[r2SCAN] LaGa₂Al₂ (I4/mmm, tetragonal), (116)-oriented surface: surface energy σ = 0.91 J m-2
[r2SCAN] Ta₂MnFe₃ (P6₃/mmc, hexagonal), (20-23)-oriented surface: surface energy σ = 2.95 J m-2
[r2SCAN] naquite (FeSi), (111)-oriented surface: surface energy σ = 2.25 J m-2
[r2SCAN] L10 CoPt (P4/mmm), (100) surface: surface energy σ = 2.20 J m-2